Simulation summary

We ran LAK on r2SCAN geometries on an O atom (bonded to 3 In; 3.32 Å from the defect) at an O vacancy with one H 4.3 Å away (charge -1; as H on metal; the missing O was bonded to 1 In and 2 Ga; the metals nearest to the vacant site are Ga at 1.6 Å, Ga at 1.7 Å, In at 1.8 Å, Ga at 2.7 Å and Ga at 4.2 Å) in amorphous InGaO_x (In/Ga = 1/1) (remark: such values missed their lab check; a learned potential made the glass; metals trap two of the electrons, and in HSE06 such forms are almost never as stable as charge +1) and found that its ¹⁷O NMR quadrupolar coupling parameter C_Q is 4.27 MHz.